Computed values

Q: What does DFT (r2SCAN) give for tetragonal barium copper cadmium sulfide (Ba₂Cu₂CdS₄) [P4̄m2, #115]?
A: The net moment is 0.00 μB/atom.

Q: What does DFT (r2SCAN) give for hexagonal intermetallic Mg₃In [P6₃/mmc, #194]?
A: The net moment is 0.00 μB/atom.